Simulation summary

Formula, Space group, Case, Theory, Result
Bi2MgO6, P42/mnm, temperature: 300, "Boltzmann equation in PET-MAD, on a structure that the potential relaxed and DFT didn't", "orientationally averaged κ_ph at T = 300 K from the BTE with MLIP force constants 12.49 W/m·K; largest eigenvalue of the κ_l tensor at 300 K (MLIP + BTE) 13.44 W/m·K; MLIP-BTE phonon thermal conductivity at 300 K, minimised over all directions 10.58 W/m·K; ratio of largest to smallest principal lattice thermal conductivity at 300 K from the phonon Boltzmann equation with a machine-learnt potential 1.27; average lattice thermal conductivity without isotope scattering at 300 K from the Boltzmann transport equation with a machine-learned interatomic potential 12.53 W/m·K; MLIP-BTE average phonon linewidth normalized by frequency at 300 K 1.3 %"
KNbSiO5, P41, -, DFT (LDA), formation enthalpy -2.95 eV atom⁻¹
ScLa3, Pm-3m, -, isotropic Eliashberg theory in PBEsol, superconducting critical temperature T_c from the isotropic Eliashberg equations 5.1 K
Au2CaRb2H2, I4/mmm, -, DFT-r2SCAN, computed bandgap energy 2.77 eV
NaAuF2, R-3m, -, DFT-r2SCAN, electron effective mass m* 1.04 m_0
NbNa3O4, Pmn21, -, DFT-r2SCAN, decomposition energy (negative if stable) 45 meV/atom
PNF2, Cmc21, -, the Bethe-Salpeter equation for an X-ray absorption spectrum (on r²SCAN's bands), BSE absorption cross-section at the first F K-edge peak 2.105 Mb
Nb6BaS8, P-3, -, r²SCAN+rVV10, magnetization M 0.01 μ_B/atom